First-principles data

freestanding (0001)-oriented film of wurtzite ZnO (P63mc, 2 cation layers thick), 2×2 surface unit cell, area 36 Å², 2 F⁻ added to the positively charged face and an equal number of H⁺ to the negatively charged face by one-shot HSE06 on r2SCAN+rVV10 orbitals and geometries (remark: not checked against measurements; sensitive to the arrangement of H; the k-mesh can miss a band edge) => ionization potential E_vac − E_VBM at the positively polarized surface 7.81 eV, IP (P⁻ surface) 6.16 eV, electron affinity (positive polarization face) 4.43 eV, electron affinity (EA) on the face with negative polarisation charge 2.79 eV, computed E_g (counting any surface states) 3.38 eV
an adlayer of CN on Si-terminated hexagonal MoSi2(10-11), 1.07 nm² cell by optB88-vdW//rev-vdW-DF2 (remark: not checked against measurements; the surface itself rearranges; at best metastable in rev-vdW-DF2; lies above a mixture of thinner and denser layers in rev-vdW-DF2; may be far too high, as forms that rebuild the surface were set aside) => average formation energy per adsorbate at a coverage of 9.4 nm⁻², relative to gas-phase CH4, NH3 and H2 2.43 eV, average formation energy per adsorbate at a coverage of 11.2 nm⁻², relative to gas-phase CH4, NH3 and H2 2.50 eV
zinc-blende GaP (F-43m), Sn on Ga's site, charge +1, no free-carrier scattering, 1e20 defects/cm³ by HSE06 (partly with r2SCAN force constants) + T-matrix and Boltzmann transport (remark: the same calculation in r2SCAN missed its lab check on dopants that give free carriers; the defect's scattering is probably a little low) => 200 K lattice thermal conductivity 91.1 W/mK, 400 K lattice thermal conductivity 48.0 W/mK, 600 K lattice thermal conductivity 33.0 W/mK
amorphous In-Ga-Zn oxide (In:Ga:Zn = 1:4:1), Ga atom (neighbours O at 1.87, 1.88, 1.91 and 1.93 Å; nearest metal In at 2.76 Å; 2.37 Å from the defect) at an O vacancy (charge +1; the missing O was bonded to 1 In, 2 Ga and 1 Zn; nearest metals In at 2.1 Å, Ga at 2.4 Å, Zn at 2.6 Å, Ga at 2.8 Å and Zn at 3.2 Å) by r2SCAN (remark: a learned potential made the glass; this form is never the stable one in HSE06) => local s spin magnetization inside the PAW sphere 0.018 electrons, on-site p spin magnetisation within the PAW radius 0.022 electrons, on-site d spin population (PAW sphere) 0.013 electrons
dissociation of [Sb(OH)4(H2O)2]⁺ into [Sb(OH)5(H2O)] and H⁺ in aqueous solution by LC-ωPBE-D3(BJ)/SMD//B3LYP-D4 with no outer waters and a literature proton hydration energy (remark: the same calculation in ωB97M-V/SMD missed its lab check; the method's mean absolute error on like measurements is 4.1 log units) => pK_a at 25 °C -4.0
the reaction CO* → C* + O* on Rh(111) precovered with 4.0 CHC per nm², 1.01 nm² cell by RPBE//rev-vdW-DF2 (remark: the surface itself rearranges; the barrier may be too high, as the path starts above the reactants' lowest state; the layer rearranges into a higher form than its reference, and a lower one may exist) => energy barrier for the surface reaction from the adsorbed initial state 3.75 eV
zinc-blende boron monophosphide, Co substituting for B, defect charge +1, spin moment 1 μ_B, 1×10²⁰ defects per cm³, phonon-electron scattering not included by r2SCAN + T-matrix and Boltzmann transport (remark: this method missed its lab check on dopants that give free carriers; leaves out scattering by the defect's spin or reorientation; rough, as its spin state depends on the k-points) => lattice thermal conductivity κ_L at room temperature in the mass-only approximation for defect scattering 196 W/mK, LTC at room temperature with the defect modelled solely by changes in interatomic force constants 112 W/mK
amorphous In-Ga-Zn oxide (In:Ga:Zn = 1:3:6), O atom (neighbours Zn at 1.88 Å (which has 4 O), Zn at 1.94 Å (3 O), In at 2.11 Å (5 O), Zn at 2.41 Å (5 O); 3.21 Å from the defect) at an O vacancy (charge 0; the missing O was bonded to 1 Ga and 3 Zn; nearest metals Zn at 1.5 Å, Zn at 1.6 Å, Zn at 1.9 Å, Ga at 2.6 Å and Zn at 3.1 Å) by LAK on r2SCAN geometries (remark: such values missed their lab check; a learned potential made the glass; includes a lasting rearrangement of the glass) => ¹⁷O quadrupole coupling constant (C_Q) 3.98 MHz, quadrupole asymmetry parameter η 0.46
zinc-blende aluminium arsenide, N interstitial by HSE06 (remark: a lower state may be missing; this method missed its lab check on levels) => E_ZPL (hole capture, initial charge -1) 1.21 eV, structural relaxation energy after a defect of charge -1 captures a hole 0.55 eV, average phonon energy ⟨ħω⟩ for hole trapping at a defect of charge -1 39 meV, lower-bound Huang-Rhys factor for capture of a hole by the defect with charge -1 14.0, classical hole capture barrier (q = -1) 0.19 eV, luminescence peak if a centre of charge -1 captures a hole radiatively 0.65 eV
gas-phase reaction CH3NHCH2CH2N(CH3)CH3 → CH3N(CH2)CH3 + CH3NHCH2 by r2SCAN+rVV10//PBE0-D3(BJ) (remark: not checked against measurements) => reaction enthalpy at 298 K 266.5 kJ/mol
gaseous C2H3Cl, name: chloroethylene by B2GP-PLYP-D3(BJ)//ωB97X-D3(BJ) => IP_vert 10.03 eV, adiabatic ionisation energy 9.78 eV
otherwise clean Ge(001)-2×1 in which the first atom's dimer partner is one As atom, reaction Cl* + H* → HCl(g) (recombinative desorption) at neighbouring atoms of two dimers in one row (Ge-Cl and Ge-H), surface supercell of 2.56 nm² by r2SCAN+rVV10 => zero-point energy correction to the reaction energy to the separated products -0.06 eV
the reaction Zn(N(CH3)2)* → Zn* + N(CH3)2* on Mo(110) by optB88-vdW//rev-vdW-DF2 (remark: this method puts whole depositions too far uphill) => ΔE_rxn (species adsorbed separately) -0.51 eV
HfZrO4 (Pc), C on O's site, polar orthorhombic phase, Hf and Zr in alternate (001) planes, charge -1, spin 1/2, on the O site with 2 Hf and 2 Zr at a mean 2.19 Å, about C1 symmetry, nucleus: O with 2 Hf at 2.13 to 2.23 Å and 2 Zr at 2.17 to 2.28 Å, 2.55 Å from the atom with the most spin by DD-PBE0 on HSE06 geometries (remark: this charge is never the stable one) => Fermi contact hyperfine coupling a_iso of ¹⁷O -21.9 MHz, ¹⁷O dipolar hyperfine coupling T (A∥ = a_iso + 2T) -8.61 MHz, electric quadrupole interaction constant eQV_zz/h of O-17 1.09 MHz, spin density integrated over the atom's Voronoi cell 0.057 electrons
[Ni(H2O)6]³⁺ in aqueous solution, octahedral coordination, spin doublet by ωB97M-V/SMD//B3LYP-D4 with no outer waters => smallest Ni–O(water) Wiberg bond index (WBI) 0.21, maximum Ni–OH₂ Wiberg bond index 0.37
SiICH2CHCH2* → SiCH2CHCH2* + I* step on the Ni-terminated δ-Ni2Si(100) slab (axes b < a < c) by r2SCAN+rVV10//rev-vdW-DF2 (remark: the same calculation in rev-vdW-DF2 missed its lab check) => energy barrier for the surface reaction from the adsorbed initial state 0.09 eV
Zr-doped 2H-WSe2 monolayer (free-standing) with Zr replacing W and a neighbouring adsorbed H atom by r2SCAN+rVV10 (remark: the same atoms are lower as another defect; not checked against measurements) => formation energy when neutral (from hcp Zr, H2 gas and bcc W) -0.72 eV
gaseous Ga(EtCp)Me, name: (ethylcyclopentadienyl)(methyl)gallium by ωB97M-V//ωB97X-D3(BJ) (remark: not checked against measurements) => IP_vert 6.72 eV, adiabatic ionisation energy 5.17 eV, vertical electron affinity 0.77 eV, adiabatic EA with rearrangement of the anion 1.67 eV, vertical detachment energy of the isomerized anion 2.39 eV
the reaction AlHI2* → AlI2* + H* on Al/Ir-terminated IrAl(110) by rev-vdW-DF2 (remark: this method missed its lab check) => E_TS relative to the gas-phase reactant -3.11 eV
O + Nb system (two neutral atoms in free space), collision: head-on, energy: CM frame, electronic state: lowest found by scalar-relativistic LDA (remark: not checked against measurements) => distance of closest approach at 1 eV 1.235 Å, distance of closest approach at 3 eV 1.208 Å, distance of closest approach at 10 eV 1.134 Å, distance of closest approach at 30 eV 1.008 Å, distance of closest approach at 100 eV 0.824 Å, distance of closest approach at 300 eV 0.641 Å
gas-phase dissociation MoO2Cl(OtBu) → MoO2Cl + OtBu by PBE0-D3(BJ)//ωB97X-D3(BJ) (remark: not checked against measurements) => D_0 4.28 eV
gas-phase dissociation TeO2(OH)⁺ (rearranged) → TeO2 + OH⁺ by ωB97M-V//ωB97X-D3(BJ) (remark: not checked against measurements) => D(0 K) 5.35 eV
amorphous indium gallium zinc oxide with an atomic ratio of In:Ga:Zn = 2:3:1, Ga atom (bonded to 5 O; 3.90 Å from the defect) at an O vacancy (charge +2; the missing O was bonded to 1 In and 2 Ga; nearest metals In at 2.2 Å, Ga at 2.2 Å, Ga at 2.3 Å, In at 3.4 Å and Zn at 3.4 Å) by LAK on r2SCAN geometries (remark: such values missed their lab check; a learned potential made the glass) => C_Q (e²qQ/h) of ⁷¹Ga 19.7 MHz
zinc-blende SiGe (F-43m), interstitial H, an ordered alloy, charge 0, spin 1/2, about C3v symmetry by r2SCAN on HSE06 geometries (remark: this charge is never the stable one; probably depends on the cell's size; sensitive to the k-mesh) => total spin population on the Ge atoms 0.56 electrons, total spin population on the H atoms 0.03 electrons, total spin population on the Si atoms 0.41 electrons
the gas-phase dissociative ionization e⁻ + Zn(OH)(Me-amd) → Zn(OH) + Me-amd⁺ (rearranged) + 2 e⁻, Me-amd: N,N'-dimethylacetamidinato by ωB97M-V//ωB97X-D3(BJ) (remark: not checked against measurements) => thermodynamic threshold energy at 0 K 11.82 eV
W(110) (clean surface), H2O adsorbed on a full inhibitor layer of acetic acid (bound by AcOH → C2H3O2* + ½ H2; 7.4 per nm²), cell footprint 1.48 nm², gas pressure set to 10 Pa by transition-state theory on optB88-vdW//r2SCAN+rVV10 (remark: r2SCAN+rVV10 missed its lab check on layers' densities and losses) => log10(θ) at adsorption-desorption equilibrium for the intact molecule, 250 °C, reactions ignored -10.1
a-InGaZnO4 (cooling rate 3 K/ps), O atom (of those within 4 Å) whose 1s level changes most at an O vacancy holding one H (charge -1; with two electrons trapped on metals) by LAK on r2SCAN geometries (remark: such values missed their lab check; a learned potential made the glass; some sites may ionize in a larger cell; some sites include a lasting rearrangement of the glass; most sites are probably less stable than at charge +1) => unsigned ¹⁷O QCC (C_Q), avg. of 19 sites 4.06 MHz, smallest absolute ¹⁷O quadrupole coupling constant C_Q among 19 sites 2.00 MHz, ¹⁷O NMR quadrupolar coupling magnitude abs(C_Q), highest of 19 sites 5.86 MHz, ¹⁷O NQCC (C_Q) magnitude scatter (1σ, N = 19 sites) 1.18 MHz
Li interstitial in a-Si4O5N2, in the 0 charge state, mean over the most stable site of each cell by PBEsol on r2SCAN geometries (remark: not checked against measurements; a learned potential made the glass; charge or spin leaves the guest in some cells) => insertion energy relative to bulk Li -0.75 eV, solution energy relative to an isolated Li atom -2.43 eV
1.56 at.% N-substituted Ge (Fd-3m, impurity density 6.8×10²⁰ cm⁻³), regularly spaced neutral dopants, constrained to the pristine r2SCAN cell, no SO coupling, CBM assigned to the L point by r2SCAN (remark: not checked against measurements; the conduction band edge is ill-defined) => ΔE_C on doping, lowest sublevel of the split edge -1.153 eV, Bloch spectral weight of the lowest-lying level of the split CB edge 8 %, conduction band edge shift ΔE_c on doping (second-lowest split level) -0.052 eV, unfolded spectral weight of the second-lowest component of the split conduction band minimum 69 %, dopant-induced energy shift of the third-lowest level arising from conduction-band-edge splitting 0.004 eV, spectral weight of the third-lowest level into which the conduction band edge splits 11 %
Ti3AlC(001)/amorphous HfO2/Ti3AlC(001), Ti atom (bonded to 2 O at 2.02 to 2.54 Å, 1 C at 2.14 Å and 3 Al at 2.76 to 3.12 Å; in the electrode's outer plane) in a stack by LAK ΔSCF on r2SCAN geometries (remark: atoms' shifts narrowly missed their lab check; one small model of the interface; the stack's own moments are left out) => binding energy of the titanium 2p3/2 core level from the Fermi energy, calibrated using one experimental line 454.85 eV, XPS binding-energy shift of Ti 2p referenced to the average line in the electrode's interior 0.68 eV
Ru(0001) with 1.0 Br per nm² on its terrace, etch step *RuBr + *Br → RuBr2(g) (the Ru is an adatom, and takes Br from the terrace), 1.01 nm² cell by r2SCAN+rVV10 (remark: not checked against measurements; a higher saddle may lie on the way; the open-shell product is less sure) => highest overall barrier between any state and a later state, with the desorption step counted 5.34 eV
1,2,4-triazole adsorbed on bare θ-TaN(0001), ending in Ta, molecular adsorption, coverage 1.12 nm⁻² by r2SCAN+rVV10 (remark: the surface is metastable, as it has a lower form) => Bader net charge on the adsorbed molecule or its fragments -1.70 e, Φ(with adsorbate) − Φ(without adsorbate) -1.14 eV